Calculated properties

Formula	Symmetry	Functional	Absorption cross section per unit volume of a small sphere in water from 400 to 700 nm [μm²/μm³]	Absorption cross section per unit volume of a small sphere in water from 700 to 1350 nm [μm²/μm³]
lanthanum rhodium antimonide LaRh₂Sb	Pnma	DFT-r2SCAN	15	4.8
ZrCoSn	F-43m	DFT-r2SCAN	9.3	4.3
intermetallic YCuIn₄	Cmcm	DFT-r2SCAN	11	3.4
yttrium tungsten ruthenium boride Y₂WRu₅B₂	P4/mbm	DFT-r2SCAN	8.5	4.0
Au2MnSn	P4/mmm	DFT-r2SCAN	13	3.3
ordered Hf₀.₂₅Zr₀.₇₅Cu	Cm	DFT-r2SCAN	19	4.5
barium scandium indium oxide Ba₂ScInO₆	Fm3̄m	DFT-r2SCAN	5.1	42
intermetallic SrCa₂Au₄	Immm	DFT-r2SCAN	26	9.7
copper gallium telluride CuGa₂Te₄	P4̄2m	r2SCAN+rVV10	5.7	11
CaSc2Cu4Si4	Immm	DFT-r2SCAN	12	5.4
zirconium indium nitride Zr₂InN	Cmcm	DFT-r2SCAN	15	5.4
intermetallic Sc₃Zn₉Ga₂	Immm	DFT-r2SCAN	14	5.2
rhombohedral B₁₃C₂	-	DFT-r2SCAN	6.3	22
barium palladium tin germanide BaPdSn₂Ge	I4mm	DFT-r2SCAN	14	6.1
yttrium gold germanide YAuGe	P6̄2m	DFT-r2SCAN	10	3.5
intermetallic Y₄Ni₃Ga₁₆	P4/mmm	DFT-r2SCAN	10	3.6